With DFT-PBE, we obtain for O8 Sc1 Ta2 Y1 (P2) an orientationally averaged effective hole mass (harmonic average) of 1.892 m0.